First-principles data

Crystal  Space group  Functional  Unscreened plasma frequency [eV]  r.m.s. Fermi speed [×10⁵ m/s]  ρ·λ [×10⁻¹⁶ Ω m²]  Smallest principal plasma frequency [eV]  Largest principal plasma frequency [eV]  Figure of merit ρλ along the optimal transport axis [×10⁻¹⁶ Ω m²]
intermetallic Ti₂Co₇  Fmmm, orthorhombic  DFT (r2SCAN)  3.35  2.48  13.3  2.39  3.80  10.4
intermetallic Ag₂Ga₂Sn  P4/mbm, tetragonal  DFT (r2SCAN)  7.09  10.5  10.8  6.30  8.46  7.75
BaFe₂H₆ (barium iron hydride)  P6/mmm, hexagonal  DFT (r2SCAN)  1.34  2.29  73.4  0.44  1.61  51.5
Nb3NiAl3Si2  P-62m  DFT (r2SCAN)  1.79  3.12  50.9  1.60  2.11  38.0